formula & case & functional & remark & result \\
\hline
amorphous InGaZnO$_{4}$ with a low mass density of 5.24 g cm⁻³ & O atom (bonded to 3 Ga and 1 Zn; 2.86 Å from the defect) at an O vacancy (charge 0; the missing O was bonded to 2 In and 1 Ga; nearest metals In at 1.7 Å, In at 1.8 Å, Ga at 2.2 Å, Ga at 2.9 Å and In at 3.4 Å) & LAK on r2SCAN geometries & such values missed their lab check; a learned potential made the glass & ¹⁷O C_Q -2.53 MHz \\
O3 adsorbed on bare α-quartz SiO2(0001), closed by siloxane bridges & coverage 0.70 per nm², intact & RPBE-D3//r2SCAN+rVV10 & not checked against measurements & adsorption energy, negative when adsorption is favourable -0.16 eV \\